Simulation summary

crystal; symmetry; case; theory; remark; substitution energy [eV]
Ti3Si; Pm-3n, #223; Nb_Ti center, 1 in 24; vdW-DF-C09; doubtful: it includes the strain energy of another functional's geometry; 0.1
Sr2Pd4PSb3; P-4m2, #115; Cd_Sb center (4-fold site), 1 in 12; PET-OMat-S (machine-learned potential); -; 0.6
CaY3Pt8; P3m1, #156; Ir_Pt center (site 2 of 4), 1 in 24; r²SCAN+rVV10; -; 0.7
ZnMnSiO5; P-1, #2; Ta_Mn center (site 1 of 2), 1 in 4; GGA-PBEsol; not the ground state; -4.0
Nb2Ni; I4/mcm, #140; Mo_Nb center, 1 in 16; mBEEF; doubtful: it includes the strain energy of another functional's geometry; 0.3
CoSn2; I4/mcm, #140; Ni_Co center, 1 in 8; GGA-PBEsol; -; -0.2
TiOBr; Pmmn, #59; Cl_Br center, 1 in 8; rVV10; -; -0.6
Sc2Ir3Rh3B4; P2/m, #10; Pd_Rh center (site 1 of 3), 1 in 6; r²SCAN; -; 0.6
A15 V3Ge; Pm-3n, #223; Si_V center, 1 in 24; r²SCAN; -; 0.1
Hf4Ru7Ge6; Im-3m, #229; Nb_Hf center, 1 in 8; LDA; doubtful: it includes the strain energy of another functional's geometry; 1.4
K3N; P63/mcm, #193; S_N center, 1 in 6; GGA-PBEsol; -; -4.4
rocksalt InTe; -; Ta_In center, 1 in 16; HSE06; -; 0.8
YScInN3; Pmmn, #59; Ge_In center, 1 in 8; SCAN+rVV10; doubtful: it includes the strain energy of another functional's geometry; 1.7
La4RhGa3; Pmm2, #25; Zr_La center (next to 7 Ga), 1 in 16; r²SCAN+SOC; doubtful: it includes the strain energy of another functional's geometry; 0.7
1T-SiTe2; P-3m1; Sb substituting for Te, 1 in 36; rev-vdW-DF2; doubtful: it includes the strain energy of another functional's geometry; 0.5
TiV2; Fd-3m, #227; W_Ti center, 1 in 8; PET-OMAD-S (machine-learned potential); -; -0.3
In2Ga2PSb3; Amm2, #38; Si_Ga center (next to 4 Sb), 1 in 8; r²SCAN+SOC; doubtful: it includes the strain energy of another functional's geometry; 1.1
MgPd2Ga; P63/mmc; Ge substituting for Ga, 1 in 8; r²SCAN; -; 0.3
Cd2Ge2P3As; C2; C substituting for As, 1 in 4; rev-vdW-DF2; doubtful: it includes the strain energy of another functional's geometry; 2.7
TaPd2; Immm, #71; Sn_Pd center, 1 in 18; r²SCAN+rVV10; -; 0.6
LiIrBi2O6; R3, #146; Sb_Bi center (site 2 of 2), 1 in 6; r²SCAN+SOC; doubtful: it includes the strain energy of another functional's geometry; -0.5
D019 WCo3; -; Nb_W center, 1 in 6; r²SCAN+rVV10; -; -0.6
Hf2Nb2WC5; R3m, #160; O_C center (next to 3 Hf and 3 W), 1 in 20; TM; doubtful: it includes the strain energy of another functional's geometry; -2.9
NiCN2; Cmcm, #63; O_N center, 1 in 16; vdW-DF-C09; doubtful: it includes the strain energy of another functional's geometry; -0.9
LiLaPtSn; F-43m; Ag substituting for Pt, 1 in 8; GGA-PBEsol; -; 1.7
Ba2MgSbO6; Fm-3m, #225; As_Sb center, 1 in 4; GGA-PBEsol; -; 0.5
Ag3PSe4; Pmn21, #31; Be_P center, 1 in 4; r²SCAN+rVV10; doubtful: it includes the strain energy of another functional's geometry; 0.3
Ca3Pt4Zn7; P-1, #2; La_Ca center (18-fold site), 1 in 6; r²SCAN; -; -0.7
WP2; Cmc21, #36; Bi_W center, 1 in 12; r²SCAN+SOC; doubtful: it includes the strain energy of another functional's geometry; 5.6
Sr4Zn2AlSi5; P-6m2, #187; Ga_Zn center, 1 in 6; OFR2; doubtful: it includes the strain energy of another functional's geometry; -0.4
Zr2Pt2GaAl; P-6m2, #187; Si_Ga center, 1 in 6; r²SCAN+rVV10+SOC; doubtful: it includes the strain energy of another functional's geometry; -0.1
La4SiAs2Se; P2/m, #10; Sb_Si center, 1 in 4; SevenNet-l3i5 (machine-learned potential); -; -1.5